Simulation summary

HSE06 hybrid DFT gives a hydrogen interstitial defect in barium tetragermanate-type BaSi4O9 in P321, #150 a transition level above valence band (+1/-1) of 4.22 eV and a transition level below conduction band (+1/-1) of 2.23 eV.
DD-RSH-CAM predicts that a vacant nitrogen site in LaCuHf2N4 in Cmcm, #63 (4c position, (x, y, z) = (0, 0.44, 0.25)) (remark: further charges may be stable) has a transition level above valence band (+2/+1) of 0.25 eV, a transition level below conduction band (+2/+1) of 0.77 eV, a transition level above valence band (+1/0) of 1.02 eV and a transition level below conduction band (+1/0) of 0.00 eV.
HSE06 hybrid DFT predicts that a hafnium-on-silicon substitution neighboring a sulfur-on-oxygen substitution in α-quartz SiO2 in P3221, #154 has a transition level above valence band (+1/0) of 2.13 eV and a transition level below conduction band (+1/0) of 5.66 eV.
r²SCAN with HSE06 band edges predicts that Cl on O's site in wolframite-type InVO4 in P2/c (site 4g at 0.25 0.12 0.61) (remark: further charges may be stable) has a transition level above valence band (+1/0) of 2.54 eV and a transition level below conduction band (+1/0) of 0.49 eV.
HSE06 hybrid DFT gives a sulfur antisite on the mercury site in ordered Hg0.5Zn0.5S in Cm, #8 (crystallographic site 2a located at 0, 0, 0) (remark: further charges may be stable) a transition level above valence band (+1/0) of 0.62 eV and a transition level below conduction band (+1/0) of 0.90 eV.
r²SCAN with HSE06 band edges gives a selenium antisite on the boron site in ordered AgBSe0.5S1.5 in C2, #5 a transition level above valence band (-2/-3) of 2.08 eV and a transition level below conduction band (-2/-3) of 0.66 eV.
HSE06 hybrid DFT gives a zirconium-on-lanthanum substitution in La4N2Se3 in C2/c, #15 (Wyck. 8f, x/a = 0.16, y/b = 0.42, z/c = 0.57) (remark: further charges may be stable) a transition level above valence band (+1/0) of 2.35 eV and a transition level below conduction band (+1/0) of 0.04 eV.
r²SCAN with HSE06 band edges gives interstitial H in CuAu-ordered InGaP2 in P-4m2 a transition level above valence band (+1/-1) of 1.18 eV and a transition level below conduction band (+1/-1) of 0.57 eV.
r²SCAN with HSE06 band edges predicts that a magnesium-on-aluminum substitution in SrAl2S4 in Fddd, #70 (32h site at (0.08, 0.3, 0.25)) (remark: further charges may be stable) has a transition level above valence band (+3/+1) of 0.10 eV, a transition level below conduction band (+3/+1) of 4.71 eV, a transition level above valence band (0/-1) of 1.08 eV and a transition level below conduction band (0/-1) of 3.73 eV.
HSE06 hybrid DFT predicts that Ca on Ga's site next to a vacancy of Ga in beta-Ga2O3 in C2/m (remark: Ca_Ga–v_Ga(-3) may not be converged; Ca_Ga–v_Ga(-4) may not be converged; Ca_Ga–v_Ga can rearrange into a lower defect) has a transition level above valence band (-3/-4) of 2.55 eV and a transition level below conduction band (-3/-4) of 1.64 eV.
r2SCAN meta-GGA predicts that a hydrogen interstitial defect in sinoite (Si2N2O) has a transition level above valence band (+1/-1) of 3.11 eV.
HSE06 hybrid DFT predicts that Mg on In's site in Bi3In5S12 in C2/m (site 2c at 0 0 0.5) has a transition level above valence band (+1/-1) of 0.15 eV and a transition level below conduction band (+1/-1) of 1.94 eV.
HSE06 hybrid DFT gives Si on Al's site in Al4TiO8 in C2/m (site 4i at 0.46 0 0.29) (remark: further charges may be stable) a transition level above valence band (+1/0) of 3.53 eV and a transition level below conduction band (+1/0) of 0.64 eV.
r²SCAN with HSE06 band edges predicts that a sodium-on-calcium substitution in anhydrite (CaSO4) in Cmcm, #63 (remark: further charges may be stable) has a transition level above valence band (0/-1) of 1.71 eV and a transition level below conduction band (0/-1) of 6.38 eV.
DD-RSH-CAM gives a native actinium interstitial in AcCl3 in P63/m, #176 (remark: further charges may be stable) a transition level above valence band (+3/+1) of 6.21 eV, a transition level below conduction band (+3/+1) of 1.75 eV, a transition level above valence band (+1/0) of 7.09 eV, a transition level below conduction band (+1/0) of 0.86 eV, a transition level above valence band (0/-1) of 7.43 eV and a transition level below conduction band (0/-1) of 0.52 eV.
r²SCAN with HSE06 band edges predicts that Cl on O's site in Y2Si2O7 in P21/m (site 4f at 0.33 0.08 0.59) (remark: further charges may be stable) has a transition level above valence band (+1/-1) of 5.40 eV and a transition level below conduction band (+1/-1) of 1.67 eV.
r²SCAN+rVV10 with HSE06 band edges gives an yttrium antisite on the rubidium site in Rb2YScTe4 in P2/m, #10 (Wyck. 1e, frac. coords [0.5, 0.5, 0]) a transition level above valence band (+2/+1) of 1.14 eV, a transition level below conduction band (+2/+1) of 0.62 eV, a transition level above valence band (+1/0) of 1.73 eV and a transition level below conduction band (+1/0) of 0.03 eV.
PBE0 predicts that a beryllium-on-boron substitution neighboring a carbon-on-boron substitution in h-BN has a transition level above valence band (0/-1) of 5.24 eV.
HSE06 hybrid DFT gives a germanium antisite on the magnesium site in Mg6GeO8 in Fm-3m, #225 (remark: further charges may be stable) a transition level above valence band (+2/0) of 4.04 eV and a transition level below conduction band (+2/0) of 2.14 eV.
HSE06 hybrid DFT gives a fluorine-on-selenium substitution in Ta2Pd3Se8 in Pbam, #55 (4h site at (0.07, 0.38, 0.5)) a transition level above valence band (+1/0) of 0.66 eV, a transition level below conduction band (+1/0) of 0.57 eV, a transition level above valence band (0/-1) of 1.18 eV and a transition level below conduction band (0/-1) of 0.06 eV.
HSE06 hybrid DFT gives a native nitrogen interstitial in Ca4GeN4 in P21/c, #14 (remark: further charges may be stable) a transition level above valence band (0/-1) of 1.73 eV and a transition level below conduction band (0/-1) of 0.72 eV.
r²SCAN+rVV10 with HSE06 band edges gives interstitial Al in defect chalcopyrite CdAl2Te4 in I-4 (remark: further charges may be stable) a transition level above valence band (+3/+2) of 1.41 eV, a transition level below conduction band (+3/+2) of 1.17 eV, a transition level above valence band (+2/+1) of 1.58 eV, a transition level below conduction band (+2/+1) of 1.00 eV, a transition level above valence band (+1/0) of 2.54 eV and a transition level below conduction band (+1/0) of 0.04 eV.
HSE06 hybrid DFT gives a fluorine interstitial defect in diamond (C) a transition level above valence band (+1/0) of 3.60 eV and a transition level below conduction band (+1/0) of 1.71 eV.
HSE06 hybrid DFT gives a vanadium-on-gallium substitution in ordered GaAs0.75P0.25 in P-43m, #215 a transition level above valence band (0/-1) of 1.21 eV and a transition level below conduction band (0/-1) of 0.46 eV.
HSE06 hybrid DFT gives N vacancy in BaSi6ON8 in Imm2 (site 4c at 0.23 0 0.44) a transition level above valence band (+1/0) of 3.71 eV, a transition level below conduction band (+1/0) of 1.91 eV, a transition level above valence band (0/-1) of 3.72 eV, a transition level below conduction band (0/-1) of 1.90 eV, a transition level above valence band (-1/-2) of 4.90 eV and a transition level below conduction band (-1/-2) of 0.72 eV.
r²SCAN with HSE06 band edges predicts that a chromium-on-gallium substitution in ordered GaSb0.125As0.875 in F-43m, #216 (Wyck. 16e, frac. coords [0.13, 0.13, 0.13]) has a transition level above valence band (0/-1) of 0.80 eV and a transition level below conduction band (0/-1) of 0.12 eV.
HSE06 hybrid DFT gives a native lithium interstitial in Li2Pt(IO3)6 in P3, #143 (remark: further charges may be stable) a transition level above valence band (+1/0) of 2.48 eV and a transition level below conduction band (+1/0) of 1.06 eV.
HSE06 hybrid DFT gives a vacancy of Hf next to interstitial H in HfSiO4 in I41/amd (remark: v_Hf–H_i(-5) may not be converged) a transition level above valence band (-3/-5) of 6.77 eV and a transition level below conduction band (-3/-5) of 0.47 eV.
r²SCAN+rVV10 with HSE06 band edges gives a vacant tellurium site in RbBi5Te8 in C2/m, #12 (4i Wyckoff site with reduced coordinates (0.07, 0, 0.67)) (remark: further charges may be stable) a transition level above valence band (+2/0) of 0.66 eV and a transition level below conduction band (+2/0) of 0.52 eV.
r²SCAN with HSE06 band edges predicts that a hydrogen interstitial defect in Bi4V2O11 in P-1, #2 has a transition level above valence band (+1/0) of 2.18 eV and a transition level below conduction band (+1/0) of 1.12 eV.
r²SCAN with HSE06 band edges predicts that a tin antisite on the arsenic site in AgSnO(AsO4) in C2/c, #15 (remark: further charges may be stable) has a transition level above valence band (0/-1) of 1.24 eV and a transition level below conduction band (0/-1) of 1.06 eV.
r²SCAN+rVV10 with HSE06 band edges predicts that a lithium-on-calcium substitution in Ca8AsP3I4 in R-3m, #166 (18h site at (0.16, 0.84, 0.6)) (remark: further charges may be stable) has a transition level above valence band (0/-1) of 0.58 eV and a transition level below conduction band (0/-1) of 1.69 eV.